4H-SiC, F_C-V_Si complex, 4H polytype, charge +2, spin 3/2, on the hexagonal site of Si and the quasi-cubic site of C, about Cs symmetry, nucleus: Si with 4 C at 1.84 to 1.89 Å, 1.84 Å from the atom with the most spin / HSE (remark: a state with opposed spins is lower; not HSE06's ground state) / net unpaired spin inside the atomic Voronoi polyhedron: 0.013 electrons / local s-channel spin population (PAW-sphere projection): -0.004 electrons / site-projected net spin of p character (PAW sphere): -0.008 electrons / d-orbital spin population in the atom's PAW sphere: 0.013 electrons